1. bare TiN(100) vs. amorphous SiO2 (4.1 OH nm⁻²), initial uptake of (benzene)(1,3-cyclohexadiene)ruthenium after the inhibitor aniline (100 Pa; a full layer wherever it stays), precursor supplied at 10 Pa: transition-state theory on r2SCAN+rVV10 (no better than guessing on published processes) (remark: this method missed its lab check on sticking probabilities; first steps on ideal surfaces, not a film's selectivity; one patch of a glass that a learned potential made; the limits are for a further step that takes 1 s or no time; the slab has a lower form; this approach missed its lab check on selectivity; uptake on SiO2 may be too low; uptake on TiN(100) may be too low) lower limit of lg(r_TiN(100)/r_SiO2) at 150 °C -63.3, lower limit of lg(r_TiN(100)/r_SiO2) at 250 °C -51.1, lower limit of lg(r_TiN(100)/r_SiO2) at 350 °C -42.8, upper estimate of the log10 relative uptake rate, TiN (100) versus SiO2, at 150 °C -60.6, upper estimate of the log10 relative uptake rate, TiN (100) versus SiO2, at 250 °C -46.3, upper estimate of the log10 relative uptake rate, TiN (100) versus SiO2, at 350 °C -36.6